Calculated properties

compound, symmetry, system, theory, remark, result
YAgSTe, Pmm2, -, r²SCAN, doubtful, mean electron effective mass 0.49 m_e
Hf₂ZrNbO₈ (hafnium zirconium niobium oxide), P4̄m2, +0.75% axial strain in the [110] direction, r²SCAN, -, "energy relative to the unstrained cell 0.757 meV/atom; uniaxial stress, positive in tension 3.150 GPa"
Ti3Mo3Co7, R3m, -, DFT-LDA, -, volume 12.0 Å³/atom
Al2PSb, R3m, on the lattice of Al2PAs, GGA-PBE, -, mean distance to the nearest neighbour 2.369 Å; mean distance from the Sb site to its 4 nearest neighbours 2.528 Å
GeIn₂Te₄, -, "freestanding sheet, -0.75% in-plane biaxial strain", DFT-LDA, -, work function 5.36 eV
Ge2Sb2S5, Cm, +0.8% uniaxial strain along [001], HSE06@PBE, "doubtful: the cells may differ in a second way, such as a distortion that only some of them made, so their differences needn't come from the stated change", calculated smallest direct gap 0.654 eV
ordered Hf₀.₂₅Zr₀.₇₅O₂, P4̄m2, +6.75% shear deformation between [001] and [110], r2SCAN+rVV10, -, calculated band gap 4.66 eV
Ba2ZrTiO6, P4mm, -2% uniaxial strain along [100], DFT-LDA, -, lowest optical phonon at the zone centre (negative if imaginary) 92.67 cm⁻¹
InAlPSb, Pmm2, +0.75% (010) biaxial strain, r²SCAN, -, volume 27.5 Å³/atom
PtHg intermetallic, P4/mmm, -, GGA-PBEsol, doubtful: it includes the strain energy of another functional's geometry, formation energy 0.01 eV/atom
ordered In₀.₅Ga₀.₅As, P4/mmm, same cell size and shape as InGaSb₂, PW91, -, density of states within about 0.2 eV of the Fermi level 0.429 states/eV per atom; mean Fermi velocity 8.277 10⁵ m/s
TaVO5, Cmcm, -, HSE, -, calculated smallest direct gap 2.235 eV
ZrGa2-type TiAl₂, -, "uniaxially strained by +2.4% along [100], zero transverse strain", MEAM (force field), without LO-TO splitting, highest zone-center phonon frequency 358 cm-1
Li2SrSnS4, I-42m, at 2 GPa, GGA-PBEsol, -, change in volume -4.375 %
ZnSnN2, Pm, -, PET-OMat-S (machine-learned potential), -, energy relative to the Pna21 order 48.15 meV/atom
lithium hexafluorophosphate, R3̄, "biaxially strained by +3% in the (0001) plane, cell otherwise fixed", GGA-PBE, -, static dielectric constant 7.7
CuCo, R-3m, -, MACE-MPA-0 (machine-learned potential), -, bulk modulus 175 GPa
In₃Al₂GaSe₄Te₂, -, "freestanding sheet, +3% uniaxial strain along the shortest lattice vector", GGA-PBEsol, -, lattice constant a 4.084 Å; lattice constant b 20.33 Å; mean distance to the nearest neighbour 2.532 Å; height between the outermost atoms 5.519 Å; shortest distance from Ga to its first shell of neighbours 2.434 Å; longest distance from Ga to its first shell of neighbours 2.608 Å
CoNi₂Cu intermetallic, C2/m, -2% (001) biaxial strain, GGA-PBE, -, density of states within about 0.2 eV of the Fermi level 1.016 states/eV per atom; mean Fermi velocity 2.685 10⁵ m/s; spin polarisation near the Fermi level -66.43 %; largest spin moment on one atom 1.693 μB
SnGe7, R3, -, GGA-PBE, -, density of states within about 0.2 eV of the Fermi level 0.248 states/eV per atom
B₂Al₃AsSb₄, Imm2, -, MACE-MPA-0 (machine-learned potential), -, volume 23.7 Å³/atom
NiPtF6, R-3, -, GGA-PBE, -, bulk modulus 41 GPa
A15 vanadium-gallium, -, -, BLYP, -, formation energy -0.10 eV/atom
Fe₂Co₂SbAs, F4̄3m, -, GGA-PBE, -, net magnetic moment 1.27 μB/atom